formula  system  functional  remark  result
gaseous CoHF  name: fluorohydridocobalt  ωB97X-D3(BJ)  -  zero point energy (ZPE) 0.202 eV
gaseous IrH  name: iridium monohydride  ωB97X-D3(BJ)  -  zero point energy (ZPE) 0.143 eV; harmonic frequency ω_e 2309 1/cm
gaseous SiF3(OPh)⁺  doublet, cation of: trifluoro(phenoxy)silane  ωB97X-D3(BJ)  -  zero point energy (ZPE) 2.868 eV
gaseous AlCl2(OEt)⁺  doublet, cation of: dichloro(ethoxo)aluminium  ωB97X-D3(BJ)  -  zero point energy (ZPE) 1.912 eV
gaseous ZrCl3(Me-amd)⁺  doublet, cation of: trichloro(N,N'-dimethylacetamidinato)zirconium  ωB97X-D3(BJ)  -  zero point energy (ZPE) 3.661 eV
gaseous Rh(OAc)⁺  doublet, cation of: (acetato)rhodium  ωB97X-D3(BJ)  -  zero point energy (ZPE) 1.399 eV; highest harmonic frequency ω_max 3199 1/cm
gaseous BH3(OH2)  name: aquatrihydridoboron  ωB97X-D3(BJ)  -  zero point energy (ZPE) 1.512 eV; harmonic frequency of the softest vibrational mode 166 1/cm; highest harmonic frequency ω_max 3900 1/cm
gaseous TaF2  name: tantalum difluoride  ωB97X-D3(BJ)  a ground state's spin is unsure  zero point energy (ZPE) 0.087 eV
gaseous ZnCl2(OMe2)  name: dichloro(dimethyl ether)zinc  ωB97X-D3(BJ)  -  zero point energy (ZPE) 2.310 eV
gaseous Sb(SiMe3)3⁻  doublet, anion of: tris(trimethylsilyl)antimony  ωB97X-D3(BJ)  the ion is at best metastable  zero point energy (ZPE) 9.093 eV
gaseous SnMe(OH)⁻  doublet, anion of: hydroxo(methyl)tin  ωB97X-D3(BJ)  -  zero point energy (ZPE) 1.273 eV; harmonic frequency of the softest vibrational mode 115 1/cm; highest harmonic frequency ω_max 3883 1/cm